Simulation summary

| compound | case | functional | remark | result |
|---|---|---|---|---|
| reaction Me-amd* + HI* → HMe-amd* + I* on Ru(0001) | HMe-amd: N,N'-dimethylacetamidine, Me-amd: N,N'-dimethylacetamidinate | harmonic transition-state theory on rev-vdW-DF2 | this method missed its lab check on barriers | log10 of the forward rate coefficient in s⁻¹ per surface site at 200 °C, for unit coverages of the reactants 9.8; log10 of the forward rate coefficient in s⁻¹ per surface site at 300 °C, for unit coverages of the reactants 10.1; log10 of the forward rate coefficient in s⁻¹ per surface site at 400 °C, for unit coverages of the reactants 10.2; log10 of the reverse rate constant in s⁻¹ at 300 °C, per site at unit coverages -4.5 |
| reaction cyclo[C(CH2CH3)CH2CH2CHCH]* → EtCpH* + H* on Rh(111) | EtCpH: 1-ethylcyclopentadiene | harmonic transition-state theory on rev-vdW-DF2 | this method missed its lab check on barriers | log10 kf(200 °C) in s⁻¹ 10.0; log10 kf(300 °C) in s⁻¹ 10.5; log10 kf(400 °C) in s⁻¹ 10.8; log10 of the reverse rate constant in s⁻¹ at 300 °C, per site at unit coverages 6.3 |
| the reaction MoO2Cl2* + SiH3* → MoO2Cl* + SiH3Cl* on Mo(111) | - | harmonic transition-state theory on r2SCAN+rVV10//rev-vdW-DF2 | the same calculation in rev-vdW-DF2 missed its lab check on barriers; only an estimate, as no saddle converged | log10 of the forward rate coefficient in s⁻¹ per surface site at 200 °C, for unit coverages of the reactants -20.3; log10 of the forward rate coefficient in s⁻¹ per surface site at 300 °C, for unit coverages of the reactants -14.2; log10 of the forward rate coefficient in s⁻¹ per surface site at 400 °C, for unit coverages of the reactants -9.8; log10 of the reverse rate constant in s⁻¹ at 300 °C, per site at unit coverages -1.0 |
| step from cyclo[CH(O)CHCH2CHCHCH]* and O* (initial state) to cyclo[CH(O)CHCHCHCHCH]* and OH* (final state) on the Ir(111) facet | - | harmonic transition-state theory on RPBE//rev-vdW-DF2 | - | log10 of the forward rate coefficient in s⁻¹ per surface site at 200 °C, for unit coverages of the reactants -2.2; log10 of the forward rate coefficient in s⁻¹ per surface site at 300 °C, for unit coverages of the reactants 0.5; log10 of the forward rate coefficient in s⁻¹ per surface site at 400 °C, for unit coverages of the reactants 2.5; log10 of the reverse rate constant in s⁻¹ at 300 °C, per site at unit coverages 0.2 |